Q: What does scalar-relativistic r2SCAN give for an isolated Na⁰–Ti⁰ atom pair (lowest state found, positive when the dipole vector (− to +) points toward Ti)?
A: The dipole at 2.6 Å internuclear separation is -1.23 D.